Simulation summary

## ZrMnRuRh (F4̄3m)
r2SCAN results
computed E_g: 0.00 eV

## CeAgSi₂ (Cmcm)
r2SCAN results
enthalpy of formation: -0.54 eV/atom

## BiTiWO₆ (C2)
r2SCAN+U results
m_e* along [101]: 0.69 mₑ
electron effective mass at 28° from the a axis: 1.5 mₑ
electron mass parallel to the b-axis: 2.7 mₑ

## CaLa₂Zn (P4/mmm)
r2SCAN results
C11: 48.8 GPa
C12: 22.3 GPa
C13: 17.0 GPa
C33: 25.7 GPa
C44: 22.3 GPa
C66: 19.0 GPa

## RbCrP₂Se₄S₃ (C2)
r2SCAN+rVV10 results
valence-band separation E_v1 − E_v2 within the VBM spin channel: 0.00 eV

## C₁₆H₁₀I₂O₂ (C2/c)
r2SCAN+rVV10 results
O-site V_zz: -17.7 ×10²¹ V/m²
η of the EFG at O: 0.29
magnitude of e²qQ/h at the O site: 11.0 MHz
position of the highest-frequency peak in the oxygen NQR spectrum: 3.24 MHz
I-site V_zz: 116 ×10²¹ V/m²
η of the EFG at I: 0.09

## CsBaAcBr₆ (P3̄1c)
r2SCAN+rVV10 results
minimum Ac–Br interatomic distance: 3.04 angstrom
minimum Ba–Br interatomic distance: 3.21 angstrom
minimum Cs–Br interatomic distance: 3.58 angstrom

## LiFe(SeO₄)Cl (P2₁/m)
r2SCAN+U results
volume per atom: 14.3 Å3/atom